First-principles data

[PBEsol ΔSCF on HSE06 geometries] bilayer of a-Al2O3 on top of a-SiO2, O atom (bonded to 2 Al at 1.71 to 1.76 Å with an angle of 128°; 3.6 Å from the defect's centre; 3.6 Å into the amorphous Al2O3 from the interface) at an O vacancy (charge -2; 4.4 Å into the amorphous Al2O3 from the interface) in a stack (remark: atoms' shifts narrowly missed their lab check; one small model of the interface; includes a wider rearrangement of the stack): E_B(O 1s, with defect) − E_B(O 1s, same atom without defect) = -2.35 eV, O 1s core-level shift in the initial-state approximation, with respect to the same atom in the absence of the defect = -2.25 eV, ΔE_B^final(O 1s), screening term only, vs. the same atom without the defect = -0.10 eV
[PBEsol ΔSCF on r2SCAN+rVV10 geometries] OH-terminated amorphous Al2O3 (7.2 OH nm⁻²), O atom (in a molecule with no bond to the surface; bonded to Ru; one of 4 alike) of intact adsorbed RuO4, surface concentration Γ = 0.90 nm⁻² (remark: not checked against measurements; one small patch, and a learned potential made the glass; the surface is metastable, as it has a lower form; less sure, as electrons probably drifted into a level that the hole pulls down; a charge-transfer final state, so the main line may lie higher): chemical shift ΔE_b of the oxygen 1s binding energy relative to oxygen bonded to ruthenium in RuO4 vapour = -2.66 eV
[HSE06 ΔSCF on r2SCAN geometries] hafnon (HfSiO4), silicon antisite on the hafnium site, charge 0, atom: O with 1 Si at 1.59 Å and 1 Hf at 1.99 Å, 3.0 Å from the defect (remark: such values missed their lab check): O 1s core-level shift (CLS) referenced to the ideal bulk crystal = -0.97 eV
[LAK ΔSCF on r2SCAN geometries] a-InGaZnO4 at a low density of 4.75 g/cm³, O atom (neighbours Zn at 2.01 Å (which has 3 O), Ga at 2.03 Å (3 O), In at 2.16 Å (5 O), In at 2.40 Å (6 O); 2.63 Å from the defect) at an O vacancy holding one H (charge -1; as H on metal; the missing O was bonded to 2 Ga and 1 Zn; nearest metals Zn at 1.7 Å, Ga at 1.7 Å, Ga at 2.9 Å, Ga at 3.5 Å and In at 3.8 Å) (remark: not checked against measurements; a learned potential made the glass; metals trap two of the electrons, and in HSE06 such forms are almost never as stable as charge +1; without the cell's charged background, about 0.2 eV higher per unit of positive charge): O 1s chemical shift in binding energy, referenced to the average of all O sites in the defect-free film = -0.38 eV